Q: What does evGW@r²SCAN give for hexagonal Ca₃As₂ (space group #194)?
A: The computed band gap E_g is 2.7 eV.

Task: estimate the r²SCAN+rVV10 result for Ge4SiC3 (space group Pmm2) (at 2 GPa).
Answer: computed band gap E_g 0.2 eV

Q: What does GAM give for SrNiMnGe2 (space group I-4m2) (-0.5% biaxial strain in the (110) plane)?
A: The computed band gap E_g is 0.0 eV.

Task: estimate the PBEsol+SOC result for BaZnO2 (space group P4/nmm).
Answer: computed band gap E_g 1.9 eV

Task: estimate the DFT-PBEsol result for UCo2Ni2In (space group P-4m2).
Answer: computed band gap E_g 0.0 eV

Q: What does hybrid DFT (HSE06) give for tetragonal TaAg₂Al₅ (space group #139)?
A: The computed band gap E_g is 0.0 eV.

Q: What does r²SCAN+D3(BJ) give for trigonal ordered Mg₀.₅Cd₀.₅BeTe₂ (space group #156)?
A: The computed band gap E_g is 2.0 eV.

In the lab, SiO2 (hexagonal, P3121) shows a band gap of 8.9 eV (direct).
Q: What does r²SCAN-L give for fluorite-type SiO₂?
A: The computed band gap E_g is 2.4 eV.